Calculated properties

CCSD(T)//ωB97X-D3(BJ) run on gas-phase dissociation SiCl2(OSiMe3) → SiCl(OSiMe3) + Cl (remark: not checked against measurements) finished: bond dissociation energy (BDE) at 0 K = 2.73 eV
PBEsol run on α-cristobalite SiO2(101) slab bearing 4.9 single silanols (≡Si-OH) per square nanometer of surface, band of the O-H stretch of hydrogen-bonded OH bonded to Si (the lower in wavenumber of 2 such; one mode per cell) at the reacting site after the step Mg-O-H* + Hf(NMe2)4 → Mg-O-Hf(NMe2)3* + HNMe2 (earlier: MgCp2 binds at O-H and loses Cp as CpH, then H2O replaces the grafted group's Cp with OH, releasing CpH), cell area 1.6 nm² (remark: the product may have lower forms) finished: average length of the stretching bonds = 1.046 angstrom
r2SCAN run on zinc-blende InP, Au_In, defect charge of -2 finished: average net Bader charge of 4 phosphorus atoms at a distance of 2.4 Å from the defect centre = -0.62 e, average net Bader charge of 11 indium atoms at a distance of 4.1 Å from the defect centre = 0.81 e
a mean-field microkinetic model on r²SCAN+rVV10//rev-vdW-DF2 (worse than guessing on published processes) run on thermal ALD MoSi2 from MoO2Cl2 + SiCl4 + H2 (in that order) on Mo/Si-terminated tetragonal MoSi2(110), doses: 10 Pa for 2 s then 100 Pa for 10 s then 100 Pa for 10 s, with 5 s purges (remark: this model missed its lab check; no growth of MoSi2, with solid SiO2 favoured; that may be false, as this functional puts deposition too far uphill) finished: net Mo GPC at 100 °C = 0.00 atoms/nm², net Si GPC at 100 °C = 0.00 atoms/nm², net Mo GPC at 200 °C = 0.00 atoms/nm², net Si GPC at 200 °C = 0.00 atoms/nm²
PBE0-D3(BJ) on r²SCAN+rVV10 geometries run on amorphous phase of CaMgSi2O6, reaction Si-O + HF → Si-F + H-O of one molecule with one Si-O bond, minimum from a search over such bonds (remark: the same calculation in r2SCAN+rVV10 missed its lab check on reaction energies; a learned potential made the glass; the search is unsure in glasses with a metal) finished: reaction energy ΔE referenced to the isolated molecule and the bare glass, negative if favorable = -1.27 eV
rev-vdW-DF2 run on bare (0001)-oriented titanium surface, ordered monolayer of the thiol C10H5F17S (R-SH → RS* + ½ H2, R = 1H,1H,2H,2H-perfluorodecyl), surface density 2.25 molecules per nm², 1 in each cell (remark: r2SCAN+rVV10's magnetism here may be an artefact; without spin, though the layer may be magnetic) finished: number of tail bonds in the gauche conformation = 0 per cell, average number of bonds anchoring the adsorbate to the surface = 4 per molecule, average distance from the adsorbate's S to the surface Ti atoms it is bonded to = 2.54 angstrom
r2SCAN run on MoP(10-10) slab [No. 187], WC prototype, 16.8 Å slab, cleavage at the 1.87 Å gap between planes, asymmetric P/Mo termination, surface cell 6.36 Å by 6.47 Å after reconstruction, P at a depth of 0.71 Å from the outermost atom of the Mo-terminated side (remark: r2SCAN probably overstates the clean faces' magnetism) finished: Bader charge = -0.78 e, minimum P-Mo distance = 2.385 angstrom
r²SCAN ΔSCF on r²SCAN+rVV10 geometries run on a-Al2O3 with F coverage of 7.2 nm⁻², N atom (bonded to 2 C and Si, and to Al of the surface; N-C 1.50 Å, N-Si 1.82 Å, N-surface Al 2.10 Å) of intact adsorbed SiMe2(NMe2)2, adsorbed at a surface density of 0.90 × 10¹⁴ per cm² (remark: its lab check passed, but had no case like this; one small patch, and a learned potential made the glass; the surface is metastable, as it has a lower form) finished: N 1s binding energy (referenced to the vacuum level of the adsorbate-free surface, calibrated to one measured line) = 406.60 eV
harmonic transition-state theory on r²SCAN+rVV10//rev-vdW-DF2 run on dissociation of adsorbed CH3CH(CH3)OH into adsorbed CH3C(CH3)OH and H on CO-precovered Ru(0001) (9.8 CO per nm²), surface cell area 1.02 nm² (remark: the same calculation in rev-vdW-DF2 missed its lab check on clean surfaces' barriers; the barrier may be too high, as the path starts above the reactants' lowest state; the barrier may be too low, as DFT didn't follow the whole path; any barrier to entering the layer is left out; may be too fast, as any rise to the separated fragments isn't counted) finished: log10 of the reactive sticking probability at 300 °C, assuming no blocking by the layer = -3.1
rev-vdW-DF2//r²SCAN+rVV10 run on amorphous Si2N2O surface with 1.7 NH2/nm², 3.4 OH/nm² and 3.4 NH/nm², etch step (*NH)2(*O)Si(OH) + HCl(g) → (*NH)2SiCl(OH) + *OH (HCl breaking the Si-O back bond), Si site with initial bond lengths Si-O 1.62, 1.66 Å and Si-N 1.70, 1.73 Å, breaking the 1.66 Å bond, 1.18 nm² cell (remark: not checked against measurements; its edge-sharing tetrahedra may be unusually reactive; one patch of a glass that a learned potential made; one site of one small amorphous model; the surface is metastable, as it has a lower form) finished: E(product) − E(separated reactants) = 0.02 eV
optB86b-vdW on r²SCAN geometries run on HfC [Fm-3m], W migration by the vacancy mechanism, on Hf's site, paired with a vacancy of Hf, rich limits set by the pure elements or spontaneous vacancies, ignoring other compounds (remark: the same calculation in r2SCAN missed its lab check; a lower path may be missing; diffusion in real samples may be far faster) finished: Ea for diffusion, equilibrium cv, Hf-rich = 13.74 eV, Ea for diffusion, equilibrium cv, C-rich = 12.32 eV
r²SCAN + T-matrix run on 4H-SiC, Li_C, 4H polytype, Li displaced from the quasi-cubic C site into a vacancy-interstitial-like configuration, q = +1 (remark: not checked against measurements; the defect's scattering is probably a little low; a charged defect's resonance can depend on the cell's size) finished: lowest resonance frequency in phonon scattering from the phase shifts, including broad resonances = 5.2 THz
PBEsol on r²SCAN+rVV10 geometries run on shorted metal-ferroelectric-metal structure of Pca2_1 ZrO2(001) with Ta(110) as top and bottom electrodes, 8 cation layers thick, bcc Ta strained to match the film, single domain with abrupt interfaces, polarization relative to cubic fluorite (remark: the same calculation in r2SCAN+rVV10 missed its lab check; includes any change in the interface's bonding) finished: n-type Schottky barrier for P away from the electrode relative to P toward it = -0.42 eV
r²SCAN+rVV10 + harmonic transition-state theory on rescaled r²SCAN geometries and vibrations run on Ta2N [No. 162], Br diffusing interstitially, fast-diffusion direction, which lies in the (001) plane, HBr/H2 atmosphere at 1 bar per gas, dilute-limit model excluding compound formation (remark: not checked against measurements; the lowest interstitial has a host atom off its site, which may take a high barrier to reach; in the undisturbed crystal it would dissolve less, bind to vacancies more strongly and perhaps move faster; the small cell strains the interstitial, raising its energy; the small cell strains the saddle, raising its energy; reaching this path from the most stable site may cost more) finished: log₁₀[Φ/(atoms m⁻¹ s⁻¹)] at 100 °C = -100.8, log₁₀[Φ/(atoms m⁻¹ s⁻¹)] at 400 °C = -48.8, log₁₀[Φ/(atoms m⁻¹ s⁻¹)] at 800 °C = -24.6
transition-state theory with Eckart tunneling on PW6B95-D3(BJ)//ωB97X-D3(BJ) run on MoOCl4 + In(CH3)3 → MoO(CH3)Cl3 + In(CH3)2Cl (gas-phase ligand exchange) (remark: not checked against measurements; part of the path wasn't followed, so the barrier may be higher; overstated, as the saddle lies below the reactants) finished: common logarithm of the high-pressure limiting rate coefficient in cm³ molecule⁻¹ s⁻¹ at 100 °C = -13.8, common logarithm of the high-pressure limiting rate coefficient in cm³ molecule⁻¹ s⁻¹ at 200 °C = -14.3, common logarithm of the high-pressure limiting rate coefficient in cm³ molecule⁻¹ s⁻¹ at 300 °C = -14.6, common logarithm of the high-pressure limiting rate coefficient in cm³ molecule⁻¹ s⁻¹ at 400 °C = -14.7
HISS run on As vacancy near the Al2O3/In-terminated InAs(001) interface, interface 1 (Al2O3 on the upper cation-terminated (001) face of InAs), 2.0 Å into InAs, bonded to 4 In (remark: one site in one model; a nearby site is lower; a lower state of another sort isn't counted; includes a wider rearrangement of the stack; the defect moves or rebonds away from this site; not converged with the cell's size; the same calculation in HSE06 missed its lab check) finished: (+3/+1) charge transition level above the VBM of InAs = 0.33 eV
transition-state theory on r²SCAN+rVV10 run on isolated Sn adatom at a close-packed step edge of Mo(110) (remark: this method missed its lab check on barriers; the slab's magnetism may be an artefact) finished: rate constant k(25 °C) per path for descent of the step by hopping = 0.0046 s⁻¹, rate constant k(100 °C) per path for descent of the step by hopping = 4.0 s⁻¹, rate constant k(250 °C) per path for descent of the step by hopping = 9000 s⁻¹, rate constant k(400 °C) per path for descent of the step by hopping = 640000 s⁻¹
LDA on r²SCAN+rVV10 geometries run on a shorted capacitor of polar (Pca21) ZrO2 (111) between Ru(0001) electrodes, 6 cation planes thick, hcp Ru strained to fit the film, abrupt single-domain model, polarization counted from cubic fluorite, with 1 O removed for each outermost cation at its top interface (remark: not checked against measurements; such voltages were far off in lab checks, mostly with the wrong sign) finished: built-in potential at zero displacement field (top minus bottom electron barrier) = -0.30 V
r²SCAN+rVV10 run on amorphous phase of Hf2Si2O5N2, reaction Hf-O + H2 → Hf-H + H-O of one molecule with one Hf-O bond, single representative site, Hf-O length 2.17 Å, attacked Hf coordination 6 O + 1 N, leaving O coordination 1 Si + 2 Hf, angles at O of 98 and 121 deg to the bond (remark: barely checked against measurements; a learned potential made the glass; other bonds change too; probably about 0.2 eV too low, to judge by coupled cluster on molecules; the search is unsure in glasses with a metal; includes the molecule's move from another atom, where it may react more easily; the attacked bond doesn't fully break) finished: activation energy relative to the molecule's lowest-energy state next to the bond = 1.58 eV
ωB97M-V/SMD//B3LYP-D4 with no outer waters run on the aqueous half-reaction [SbOF4(OH)]²⁻ + 2 H⁺ + 2 e⁻ ⇌ [SbF4(OH)]²⁻ + H2O (remark: this method missed its lab check; the method's mean absolute error on like measurements is 0.49 V) finished: standard reduction potential vs. SHE = 0.59 V
ωB97X-D3(BJ) run on prereaction complex for gas-phase formation of Hf(CH3CH2O)F3 and HF from HfF4 and CH3CH2OH by protonolysis, in the singlet electronic state finished: entropy change from the isolated reactants at 298 K and 1 bar = -133.8 J/(mol K), Hirshfeld partial charge summed over the first reactant's atoms = -0.27 e
LDA on r²SCAN+rVV10 geometries run on t-HfO2 (101) slab in vacuum (P42/nmc, 6 cation layers), indexed on a 3.6 × 3.6 × 5.2 Å cell, with 2 H2O taken up on each face, doped with 1 Al for Hf and 1 interstitial H per 45 Å² cell, dopants in the second cation layer at the face with the lower vacuum level before doping (remark: not checked against measurements; the doped film is only metastable) finished: solution energy (corundum and H2O consumed, monoclinic HfO2 formed) = 0.661 eV per Al
PBE0-D3(BJ)//ωB97X-D3(BJ) run on homogeneous gas-phase protolytic reaction between GeCl4 and CH3SH producing GeCl3SCH3 and HCl finished: heat of reaction ΔH at 298 K = 3.4 kJ/mol
PBEsol run on perovskite SrZrO3 with 1 La for Sr and 1 N for O in 8 formula units, lowest arrangement found, stress-free, space group Pm, pseudocubic axes a ≤ b ≤ c (remark: not checked against measurements; the cell is polar, so this may be a frozen ferroelectric's response; includes local shifts around the defects) finished: ionic dipole moment per unit volume from formal charges = 1.6 μC/cm²